Calculated properties

TASK run on ordered Ga0.875Al0.125Te0.375Se0.625 [P3m1], +0.75% (0001) biaxial strain finished: calculated energy band gap = 1.48 eV
hybrid DFT (HSE06) run on Ta3W2 [C2/m] finished: mean atomic volume = 17.0 Å3/atom
DFT (PBEsol) run on BiIn2Te [R-3m] (remark: without LO-TO splitting) finished: highest phonon wavenumber at q = 0 (without LO–TO splitting) = 112 cm⁻¹
DFT (PBEsol) run on B2Fe3In2 [Cmmm], AFM stacking of FM (001) layers finished: density of electronic states g(E) within roughly 0.4 eV on either side of the Fermi level = 0.706 states/eV per atom, largest atomic spin magnetic moment = 2.032 μB, total energy with respect to the ferromagnetically initialised solution = -0.01 meV per Fe atom
MACE-MPA-0 (machine-learned potential) run on GaMgPt6 [P4/mmm] finished: mean atomic volume = 15.4 Å3/atom
GFN1-xTB (tight binding) run on N2TiV [R-3m], (0001) biaxial strain, ε∥ = -2.25%, ε⊥ = 0 finished: elastic strain energy = 13.46 meV/atom, ⟨σ∥⟩ (tension positive) = -13.15 GPa
DFT (r2SCAN) run on Al2C2CrMo3 [P3m1] finished: mean atomic volume = 12.7 Å3/atom
mBEEF run on T′-CuLa2O4 [I4/mmm], [001], [110] shear strain component = +1.8% finished: density of electronic states g(E) within roughly 0.2 eV on either side of the Fermi level = 0.107 states/eV per atom, elastic strain energy = 0.545 meV/atom, shear stress τ = 0.683 GPa
MACE-MPA-0 (machine-learned potential) run on NbPt7 [Fm-3m] finished: aggregate compressional wave velocity VP = 4.309 km s⁻¹, shear sound speed (polycrystalline) = 1.991 km s⁻¹, Debye temperature from elastic constants = 265.4 K
DFT (PBEsol) run on Ge3Se12Sn2Zr [P1] finished: formation energy = -0.34 eV per atom
rVV10 run on C18H10Cl2O2S2 [P-1], at p = 4.5 GPa (remark: doubtful: the cell isn't fully relaxed) finished: mh* (harmonic average over directions) = 2.624 m0
DFT (LDA) run on MgCl2, sheet, +0.5% biaxial strain in its plane finished: ionization potential (IP) = 8.36 eV